La3Te2S (space group #164), neutral La-site vacancy (next to 6 Te), 24-atom cell
functional: r²SCAN
average nearest-neighbor outward relaxation at the defect site: -0.054 Å
displacement d_max of the most displaced host atom: 0.054 Å

LiTiIrSi (space group #216), neutral Si-site vacancy, 64-atom cell
functional: r²SCAN
average nearest-neighbor outward relaxation at the defect site: -0.008 Å
displacement d_max of the most displaced host atom: 0.110 Å

La4Cu3S4O4 (space group #42), neutral Cu-site vacancy (site 2 of 2), 30-atom cell
functional: r²SCAN
average nearest-neighbor outward relaxation at the defect site: 0.083 Å
displacement d_max of the most displaced host atom: 0.128 Å

TaSi2C3 (space group #8), neutral antisite C on the Si sublattice (site 4 of 4), 36-atom cell
functional: r²SCAN
average nearest-neighbor outward relaxation at the defect site: -0.228 Å
displacement d_max of the most displaced host atom: 0.343 Å